Computed values

Q: What does DFT (PBEsol) give for orthorhombic Pt5Co [Cmmm, No. 65]?
A: The V/N is 14.4 Å3/atom.